Computed values

| formula | symmetry | case | theory | remark | cell volume per atom [A^3/atom] |
|---|---|---|---|---|---|
| YWAs₃ | #11 | - | r²SCAN | - | 30.1 |
| In₄SnSb₂Se | #39 | - | GGA-PBEsol | - | 33.7 |
| CaAg2Si2 | I4/mmm | +1.2% biaxial strain in the (100) plane | r²SCAN | - | 19.3 |
| La₄Co₂ZnCd₂ | #6 | (001) in-plane biaxial strain of -3% | r²SCAN | - | 24.2 |
| HfMnAuRh | F-43m | - | SOGGA11 | - | 17.2 |
| UCu2P2O10 | C2/m | - | GGA-PBEsol | - | 13.1 |
| Ti₂TaV₃C₄ | #164 | under 12 GPa | HISS | doubtful: the cell isn't fully relaxed | 10.8 |
| C₄Br₆ | #12 | - | r2SCAN+D3(BJ) | - | 31.3 |